When a neutral Bi vacancy in a sheet of BiScSeTe2 (20-atom cell) is calculated with PBE (remark: doubtful), the WF is 5.28 eV. We ran PBEsol on a (10-10)-oriented surface of Mg2Pb (magnesium plumbide) (space group P-3m1) (thickness t = 5.9 Å) and found that its density of electronic states g(E) within roughly 0.2 eV on either side of the Fermi level is 0.345 states/eV per atom. When TaRe (space group Cmmm) is calculated with PBE, the density of electronic states g(E) within roughly 0.4 eV on either side of the Fermi level is 0.517 states/eV per atom. When Co3Sn2S2 (space group R-3m) is calculated with SevenNet-l3i5 (machine-learned potential), the ΔH_f is -0.38 eV atom⁻¹. We ran PBEsol on CdSnP2 (space group R3m) and found that its density of electronic states g(E) within roughly 0.4 eV on either side of the Fermi level is 0.163 states/eV per atom. We ran PBEsol on the (100) surface of VSnO4 (space group Cmmm) (9.7 Å film) and found that its highest spin magnetic moment among all atomic sites is 1.086 μ_B. When the (11-20) surface of Ga2AlPAs2 (space group P3m1) (6.0 Å film) is calculated with PBE, the ionisation energy is 5.26 eV. When a MnCo(11-20) slab (space group P-6m2) (thickness t = 3.7 Å) is calculated with MEAM (force field), the specific surface energy is 1.79 J m⁻². When neutral Va_O (site 1 of 4) in ordered YTa0.5Nb0.5O4 (space group C2) (24 atoms/cell) is calculated with HSE03, the computed largest energy gap near the Fermi level is 2.978 eV and the computed electronic gap between occupied and empty levels is 1.693 eV. We ran PBEsol on a Nb2WCN2(010) slab (space group Amm2) (thickness t = 4.4 Å) and found that its density of electronic states g(E) within roughly 0.2 eV on either side of the Fermi level is 0.766 states/eV per atom. We ran LDA on Ge3N4 (germanium nitride) (space group I-43d) (remark: doubtful) and found that its harmonic mean of the directional hole effective masses is 1.477 m₀. When Sb_Te (site 2 of 2) in a sheet of ordered GeTe0.75Se0.25 (8.33% Sb substitution) is calculated with PBE (remark: doubtful), the total spin magnetic moment of the cell is 0.941 μ_B. When a sheet of ordered SnS0.5Se0.5 is calculated with HSE06 (remark: doubtful), the CBM depth below vacuum is 3.15 eV. When Au2AlGa3 (space group Pn-3m) is calculated with MACE-MPA-0 (machine-learned potential), the transverse wave speed c_T in a polycrystalline solid is 1.494 km s⁻¹ and the θ_D from the mean sound velocity is 186.7 K. When PdNiSi2 (space group Pmn2_1) is calculated with r²SCAN (remark: doubtful), the density of electronic states g(E) within roughly 0.2 eV on either side of the Fermi level is 0.242 states/eV per atom. When the (100) surface of TiMo (space group Cmmm) (9.5 Å film) is calculated with PBE, the specific surface energy is 2.43 J m⁻². We ran PBE+D3(BJ) on ordered W0.5Mo0.5Se1.5Te0.25S0.25 (space group P3m1) and found that its volume is 20.0 A^3/atom. When the (001) surface of orthorhombic SrSnO3 (space group Pnma) (8.7 Å film) is calculated with PET-OMAD-S+D3(BJ) (machine-learned potential), the specific surface energy is 1.63 J m⁻². We ran PBE+D3(BJ) on Mg2CdCl6 (space group P-31m) and found that its ΔH_f is -1.75 eV atom⁻¹. We ran PET-OMat-S (machine-learned potential) on Pt2GeSi (space group Pmma) and found that its ΔH_f is -0.47 eV atom⁻¹. When rock-salt NaCl (space group Fm-3m) is calculated with PBE+rVV10L (remark: doubtful: it includes the strain energy of another functional's geometry), the ΔH_f is -1.89 eV atom⁻¹. Experimentally, NaCl (Fm-3m) has a formation enthalpy of -411.3 kJ/mol (cubic, 298 K). We ran PET-MAD-S 1.6+D3(BJ) (machine-learned potential) on a sheet of NbS2Cl2 (space group C2/m) (thickness 1 layer) and found that its cleavage energy is 0.29 J m⁻². When Ag_Pt (next to 4 Fe and 8 Ni) in Fe4Pt5Ni7 (space group P-4m2) (20% Ag substitution) is calculated with AM05, the density of electronic states g(E) within roughly 0.4 eV on either side of the Fermi level is 0.968 states/eV per atom, the spin polarization near the Fermi level is -55.16 %, the total spin magnetic moment of the cell is 18.09 μ_B and the highest spin magnetic moment among all atomic sites is 3.012 μ_B. We ran PBE+D3 on the (11-20) surface of Al2PAs (space group R3m) (13.8 Å film) and found that its CBM depth below vacuum is 4.50 eV. When SnPb3S4 (space group Pm-3m) is calculated with SevenNet-l3i5 (machine-learned potential), the highest Gamma-point phonon wavenumber of the calculated cell is 109.7 1/cm. When an ordered Ga0.4Al0.6Sb(100) slab (space group C2) (thickness t = 14.5 Å) is calculated with PBEsol, the specific surface energy is 0.83 J m⁻². When As_Ge (site 3 of 9) in ordered Si0.25Ge0.75 (space group P3m1) (1 out of 36) is calculated with PBEsol, the computed electronic gap between occupied and empty levels is 0.000 eV. When an InGaAlAs3(11-20) slab (space group P3m1) (thickness t = 8.2 Å) is calculated with HSE06, the CBM depth below vacuum is 3.78 eV. We ran LDA on a sheet of TaS2 and found that its WF is 5.39 eV. When Fe2CoPd (space group P4/mmm) is calculated with PBE, the net spin moment is 1.93 μB per atom. We ran r²SCAN on CsCl-type cobalt aluminide and found that its density of electronic states g(E) within roughly 0.2 eV on either side of the Fermi level is 0.344 states/eV per atom. We ran PBEsol on an ordered Mg0.5Zn0.5S0.75Se0.25(11-20) slab (space group P3m1) (thickness t = 5.9 Å) and found that its avg. NN distance r_NN is 2.332 angstrom, its z_max − z_min of the slab's atomic positions is 4.361 angstrom and its shortest nearest-neighbor distance is 2.238 angstrom.